{"formula": "reaction Rh(hfac)(CO)2* + O* → Rh(CO)2* + CF3C(O)2CHC(CF3)O* on Rh(111) precovered with 7.6 O per nm²", "case": "1.57 nm² cell, hfac: hexafluoroacetylacetonate", "xc": "RPBE//rev-vdW-DF2", "remark": "the layer rearranges into a higher form than its reference, and a lower one may exist; the layer has a lower arrangement that the search missed; the search may have missed a lower arrangement of the layer; the barrier may be too low, as DFT didn't follow the whole path; DFT didn't follow the whole path", "activation energy E_a (reference: reactants adsorbed separately) [eV]": 2.95}
{"formula": "cyclo[CCHCHCH(O)CHCH](ads) + O(ads) → cyclo[CCCHCH(O)CHCH](ads) + OH(ads) on Ir(100)", "xc": "r2SCAN+rVV10//rev-vdW-DF2", "remark": "the same calculation in rev-vdW-DF2 missed its lab check; the barrier may be too low, as DFT didn't follow the whole path", "activation energy E_a (reference: reactants adsorbed separately) [eV]": 1.30}
{"formula": "reaction H2* + Cl* → HCl* + H* on Si-terminated tetragonal MoSi2(112) precovered with 8.1 Cl per nm²", "case": "in-plane cell area 1.24 nm²", "xc": "RPBE//rev-vdW-DF2", "remark": "the surface itself rearranges; the layer rearranges into a lower form than its reference; the layer has a lower arrangement that the search missed; may include a further rebuilding of the surface", "activation energy E_a (reference: reactants adsorbed separately) [eV]": 1.39, "reverse E_a relative to isolated adsorbed products [eV]": 1.82}
{"formula": "Al(CH3)2* + ZrI4* → Al(CH3)2I* + ZrI3* on the Al-terminated (110) surface of D0₂₃ ZrAl3", "xc": "rev-vdW-DF2", "remark": "this method missed its lab check; close to its periodic image, so may depend on the cell's size; only an estimate, as no saddle converged", "activation energy E_a (reference: reactants adsorbed separately) [eV]": 0.56}